| compound | case | theory | remark | E_seg at the most stable segregation site, relative to a substitutional site in bulk RuAl (negative if bound) [eV] |
|---|---|---|---|---|
| Cu-for-Al substitution at the Σ5 (210)[001] symmetric tilt grain boundary in RuAl of CsCl type | one solute atom per 1.19 nm² | RPBE | not checked against measurements | -0.54 |
| Ta substituting for Al at the coincidence interface of RuAl(110) with O-terminated α-quartz SiO2(0001) | one solute atom per 1.26 nm², matched at 10:6 surface cells, rotated by 0°, SiO2 strained by 1.1% and -1% | r²SCAN | not checked against measurements; an idealized interface, with no sites tried inside the SiO2; the partner has distorted; may not be fully relaxed; the host has moments that may be an artifact; the interface was relaxed in a higher electronic state | 0.49 |